{"compound": "Cd3ZnS4", "space_group": "P3m1", "system": "manganese substituting for zinc (site 1 of 2), site fraction 1/6", "method": "PBEsol+DMFT", "largest screened d-shell local moment in the paramagnetic phase [μB]": 4.819, "max. d-shell μ_inst [μB]": 4.838}
{"compound": "Hf2FeCu", "space_group": "Fm-3m", "system": "neutral copper antisite on the hafnium site, 32-site supercell", "method": "PBEsol+DMFT", "largest screened d-shell local moment in the paramagnetic phase [μB]": 0.416, "max. d-shell μ_inst [μB]": 1.777}
{"compound": "Co3AuN", "space_group": "Pm-3m", "method": "PBEsol+DMFT", "largest screened d-shell local moment in the paramagnetic phase [μB]": 0.914, "max. d-shell μ_inst [μB]": 1.621, "mass enhancement m*/m": 2.990}
{"compound": "Cu3Au-type MnNi3(311) surface", "system": "4.2 Å thick", "method": "PBEsol+DMFT", "largest screened d-shell local moment in the paramagnetic phase [μB]": 3.886, "max. d-shell μ_inst [μB]": 3.975}
{"compound": "FePt3", "space_group": "P63/mmc", "system": "neutral iron vacancy, 24-site supercell", "method": "PBEsol+DMFT", "largest screened d-shell local moment in the paramagnetic phase [μB]": 2.920, "max. d-shell μ_inst [μB]": 3.061}
{"compound": "BaCu3O4", "space_group": "Cmmm", "method": "PBEsol+DMFT", "largest screened d-shell local moment in the paramagnetic phase [μB]": 0.455, "max. d-shell μ_inst [μB]": 0.909}
{"compound": "CrB4", "space_group": "Immm", "system": "N substituting for B, 1 in 24", "method": "PBEsol+DMFT", "largest screened d-shell local moment in the paramagnetic phase [μB]": 0.093, "max. d-shell μ_inst [μB]": 1.806}
{"compound": "RhPt2Ga2", "space_group": "P-3m1", "method": "PBEsol+DMFT", "largest screened d-shell local moment in the paramagnetic phase [μB]": 0.013, "max. d-shell μ_inst [μB]": 1.145, "mass enhancement m*/m": 1.049}
{"compound": "CsCo2P2", "space_group": "I4/mmm", "system": "(101) surface, 14.1 Å film", "method": "PBEsol+DMFT", "largest screened d-shell local moment in the paramagnetic phase [μB]": 0.437, "max. d-shell μ_inst [μB]": 1.442, "mass enhancement m*/m": 1.451}
{"compound": "Na2ScCrO4", "space_group": "P2/m", "system": "cobalt substituting for chromium, site fraction 1/4", "method": "PBEsol+DMFT", "largest screened d-shell local moment in the paramagnetic phase [μB]": 3.786, "max. d-shell μ_inst [μB]": 3.812}
{"compound": "Ti3Ni3Ge2Si", "space_group": "P-62m", "system": "neutral germanium vacancy, 27-site supercell", "method": "PBEsol+DMFT", "largest screened d-shell local moment in the paramagnetic phase [μB]": 0.193, "max. d-shell μ_inst [μB]": 1.641}
{"compound": "CuAl2-type FeSn2", "system": "rhodium substituting for tin, site fraction 1/16", "method": "PBEsol+DMFT", "remark": "not the ground state", "largest screened d-shell local moment in the paramagnetic phase [μB]": 1.267, "max. d-shell μ_inst [μB]": 2.038}
{"compound": "Fe8Al", "space_group": "I4/mmm", "system": "platinum substituting for iron (next to 1 Al and 13 Fe), site fraction 1/24", "method": "PBEsol+DMFT", "largest screened d-shell local moment in the paramagnetic phase [μB]": 2.140, "max. d-shell μ_inst [μB]": 2.521}
{"compound": "BaIrRhO6", "space_group": "P312", "system": "neutral interstitial rhodium, 27-site supercell", "method": "PBEsol+DMFT", "largest screened d-shell local moment in the paramagnetic phase [μB]": 0.079, "max. d-shell μ_inst [μB]": 1.206}
{"compound": "Hf3TiTe8", "space_group": "R-3m", "method": "PBEsol+DMFT", "largest screened d-shell local moment in the paramagnetic phase [μB]": 0.188, "max. d-shell μ_inst [μB]": 1.528, "mass enhancement m*/m": 1.093}
{"compound": "Sr2RhPtN", "space_group": "P4/mmm", "system": "O substituting for N, 25% O", "method": "PBEsol+DMFT", "largest screened d-shell local moment in the paramagnetic phase [μB]": 0.143, "max. d-shell μ_inst [μB]": 1.210}